Task: estimate the optB88-vdW//rev-vdW-DF2 result for the reaction Zr(CH3O)(MeCp)* → Zr(CH3O)* + (MeCp)* on Al-terminated D023-ZrAl3(110) (remark: this method puts whole depositions too far uphill).
Answer: reaction energy for separately adsorbed reactants and products 1.40 eV

Task: estimate the HSE06-D3(BJ)//r2SCAN+rVV10 with a CCSD(T) cluster correction result for the etch step (*N)2(*NH)Sn(NH2) + HCl(g) → (*N)2(*NH)SnCl + NH3(g) (HCl replacing NH2; Sn in place of the reacting Si atom) on β-Si3N4(0001) with 6.0 NH2 and 6.0 NH per nm² (1.50 nm² cell) (remark: not checked against measurements).
Answer: ΣE(isolated products) − ΣE(isolated reactants) -0.95 eV, adsorbed product complex energy with respect to the isolated reactants -1.00 eV and E_des of the gaseous product 0.04 eV

Q: What does rev-vdW-DF2 give for the reaction Ru(CH2C(CH)CH2)(CO)3* → Ru(CO)3* + CH2C(CH)CH2* on Ru(0001) precovered with 12.6 O per nm² (simulation cell of 1.59 nm² in the surface plane) (remark: this method puts whole depositions too far uphill)?
A: The reaction energy for separately adsorbed reactants and products is -0.85 eV.

Task: estimate the r2SCAN+rVV10//rev-vdW-DF2 result for the elementary step Al(CH3)2* → Al(CH3)* + CH3* over the Al/Rh termination of RhAl(110) after deposition of 9.9 Al atoms per nm² (simulation cell of 1.01 nm² in the surface plane) (remark: this method puts whole depositions too far uphill).
Answer: reaction energy for separately adsorbed reactants and products -1.06 eV

Task: estimate the rev-vdW-DF2 result for the reaction CHCH2NH2* → CCH2NH2* + H* on Co/Si-terminated CoSi2(110) (remark: not checked against measurements).
Answer: reaction energy for separately adsorbed reactants and products 0.77 eV

Q: What does ωB97M-V//r2SCAN+rVV10 give for the reaction BCl3(g) → BCl2* + Cl* (dissociative adsorption) at two top atoms that face each other across a trough (bare Si and bare Si) on Si(110) with H termination away from the reaction site (1.25 nm² slab cell) (remark: not checked against measurements)?
A: The energy of reaction, from isolated reactants to product is -2.75 eV.

Q: What does PBE0-D3(BJ) on r2SCAN+rVV10 geometries give for the reaction Al-O + NH3 → Al-NH2 + H-O of one molecule with one Al-O bond in a-Al3O3N (one representative 1.77 Å bond, attacked Al coordinated by 3 O and 1 N, leaving O by 3 Al at 112° and 114° to that bond) (remark: the same calculation in r2SCAN+rVV10 missed its lab check on reaction energies; a learned potential made the glass; other bonds change too; the search is unsure in glasses with a metal; the attacked bond doesn't fully break)?
A: The reaction energy relative to the gas-phase molecule and the pristine glass (negative = exothermic) is 1.96 eV.

Q: What does rev-vdW-DF2//r2SCAN+rVV10 give for the reaction F* + SiF3* → SiF4 (ligand's removal by a reducing agent's fragment; following SiF4 → SiF3* + F*; the grafted Si is bonded to two Cu of the surface) on clean copper (111) surface (0.88 nm² slab cell) (remark: not checked against measurements)?
A: The reaction energy to the separated products is -0.84 eV and the ΔEr to the adsorbed product state, prior to desorption is 0.07 eV.